Simulation summary

Ta2CN (space group P3m1, no. 156), -3% (0001) biaxial strain
functional: DFT-PBEsol
remark: without LO-TO splitting
top zone-centre optical mode: 726 1/cm

NbWSe4 (space group Cm, no. 8)
functional: DFT-r2SCAN
remark: doubtful: it includes the strain energy of another functional's geometry
formation energy per atom: -0.68 eV atom⁻¹